Within HSE06, Se on C's site in 4H-SiC (P63mc) (in its lowest form at each charge) (remark: not checked against measurements) is found to have a formation energy change ΔE_form of the defect in charge state 0 for a -1.5% hydrostatic change in cell volume of 322 meV, a formation energy change ΔE_form of the defect in charge state 0 for a +1.5% hydrostatic change in cell volume of -316 meV, a strain-induced shift in formation energy under -2% in-plane biaxial strain on (001), charge state q = 0 of 802 meV, a strain-induced shift in formation energy under +2% in-plane biaxial strain on (001), charge state q = 0 of -826 meV, a ΔE_form (-1% strain, uniaxial stress ∥ [100], q = 0, most stable orientation) of 130 meV and a ΔE_form (+1% strain, uniaxial stress ∥ [100], q = 0, most stable orientation) of -182 meV.

Within HSE06, a vacancy of Ga in InGaZnO4 (P2/m) (with its cations ordered, in its lowest form at each charge) (remark: a doubtful state; the supercell may bias an open shell's anisotropy; not checked against measurements) is found to have a formation energy change ΔE_form of the defect in charge state 0 for a -1.5% hydrostatic change in cell volume of 83 meV, a formation energy change ΔE_form of the defect in charge state 0 for a +1.5% hydrostatic change in cell volume of -120 meV, a strain-induced shift in formation energy under -2% in-plane biaxial strain on (001), charge state q = 0 of 249 meV, a strain-induced shift in formation energy under +2% in-plane biaxial strain on (001), charge state q = 0 of -385 meV, a change in defect formation energy at -1% strain under uniaxial stress along [100], charge state 0 of 48 meV and a change in defect formation energy at +1% strain under uniaxial stress along [100], charge state 0 of -59 meV.

Within HSE06, the carbon–nitrogen complex (C(Si)–Nᵢ) in diamond cubic elemental silicon (Fd-3m) (ground-state structure at each charge state q) is found to have a formation energy change ΔE_form of the defect in charge state 0 for a -1.5% hydrostatic change in cell volume of -194 meV, a formation energy change ΔE_form of the defect in charge state 0 for a +1.5% hydrostatic change in cell volume of 186 meV, a change in defect formation energy at -2% biaxial strain in the (001) plane, most favorable orientation, charge state 0 of -722 meV, a change in defect formation energy at +2% biaxial strain in the (001) plane, most favorable orientation, charge state 0 of 112 meV, a ΔE_form (-1% strain, uniaxial stress ∥ [110], q = 0, most stable orientation) of -232 meV and a ΔE_form (+1% strain, uniaxial stress ∥ [110], q = 0, most stable orientation) of 12 meV.

Sodium on the hafnium site (NaHf) in monoclinic hafnium dioxide (ground-state structure at each charge state q) was studied in HSE06 (remark: not checked against measurements), where its ΔE_f (q = -3, E_F = E_VBM) at a hydrostatic volume change ΔV/V_0 = -1.5% equals 190 meV, its ΔE_f (q = -3, E_F = E_VBM) at a hydrostatic volume change ΔV/V_0 = +1.5% equals -162 meV, its change in defect formation energy at -2% biaxial strain in the (001) plane for charge state -3, with the Fermi level at the VBM equals 551 meV, its change in defect formation energy at +2% biaxial strain in the (001) plane for charge state -3, with the Fermi level at the VBM equals -476 meV, its ΔE^f (q = -3, E_F = E_v, σ ∥ [100], ε = -1%) equals 163 meV and its ΔE^f (q = -3, E_F = E_v, σ ∥ [100], ε = +1%) equals -168 meV.

Within HSE06, the fluorine–hydrogen complex (F(O)–Hᵢ) in corundum (aluminium oxide) (ground-state structure at each charge state q) (remark: not checked against measurements) is found to have a ΔE_f (q = -2, E_F = E_VBM) at a hydrostatic volume change ΔV/V_0 = -1.5% of 349 meV, a ΔE_f (q = -2, E_F = E_VBM) at a hydrostatic volume change ΔV/V_0 = +1.5% of -355 meV, a change in defect formation energy at -2% biaxial strain in the (001) plane for charge state -2, with the Fermi level at the VBM of 872 meV, a change in defect formation energy at +2% biaxial strain in the (001) plane for charge state -2, with the Fermi level at the VBM of -1352 meV, a strain-induced shift in formation energy for the lowest-energy defect orientation, uniaxial stress along [100], -1% strain, q = -2, E_F = E_VBM of 19 meV and a strain-induced shift in formation energy for the lowest-energy defect orientation, uniaxial stress along [100], +1% strain, q = -2, E_F = E_VBM of -342 meV.

The carbon–phosphorus complex (CN–PSi) in beta-trisilicon tetranitride (ground-state structure at each charge state q) was studied in HSE06 (remark: the supercell may bias an open shell's anisotropy; not checked against measurements), where its ΔE_f (q = +1, E_F = E_VBM) at a hydrostatic volume change ΔV/V_0 = -1.5% equals 20 meV, its ΔE_f (q = +1, E_F = E_VBM) at a hydrostatic volume change ΔV/V_0 = +1.5% equals -21 meV, its change in defect formation energy at -2% biaxial strain in the (001) plane for charge state +1, with the Fermi level at the VBM equals 235 meV, its change in defect formation energy at +2% biaxial strain in the (001) plane for charge state +1, with the Fermi level at the VBM equals -247 meV, its strain-induced shift in formation energy for the lowest-energy defect orientation, uniaxial stress along [100], -1% strain, q = +1, E_F = E_VBM equals 28 meV and its strain-induced shift in formation energy for the lowest-energy defect orientation, uniaxial stress along [100], +1% strain, q = +1, E_F = E_VBM equals -48 meV.

Within HSE06, B on Al's site next to interstitial N in wurtzite AlN (P63mc) (in its lowest form at each charge) (remark: not checked against measurements) is found to have a formation energy change ΔE_form of the defect in charge state 0 for a -1.5% hydrostatic change in cell volume of 1 meV, a formation energy change ΔE_form of the defect in charge state 0 for a +1.5% hydrostatic change in cell volume of -1 meV, a strain-induced shift in formation energy under -2% in-plane biaxial strain on (001), charge state q = 0 of 96 meV, a strain-induced shift in formation energy under +2% in-plane biaxial strain on (001), charge state q = 0 of -140 meV, a ΔE_form (-1% strain, uniaxial stress ∥ [100], q = 0, most stable orientation) of -79 meV and a ΔE_form (+1% strain, uniaxial stress ∥ [100], q = 0, most stable orientation) of -73 meV.

Within HSE06, lead on the silicon site (PbSi) in quartz (silicon dioxide) (P3₂21) (ground-state structure at each charge state q) (remark: the supercell may bias an open shell's anisotropy; not checked against measurements) is found to have a ΔE_f (q = -1, E_F = E_VBM) at a hydrostatic volume change ΔV/V_0 = -1.5% of 92 meV, a ΔE_f (q = -1, E_F = E_VBM) at a hydrostatic volume change ΔV/V_0 = +1.5% of -89 meV, a change in defect formation energy at -2% biaxial strain in the (001) plane for charge state -1, with the Fermi level at the VBM of 221 meV, a strain-induced shift in formation energy for the lowest-energy defect orientation, uniaxial stress along [100], -1% strain, q = -1, E_F = E_VBM of 4 meV and a strain-induced shift in formation energy for the lowest-energy defect orientation, uniaxial stress along [100], +1% strain, q = -1, E_F = E_VBM of -101 meV.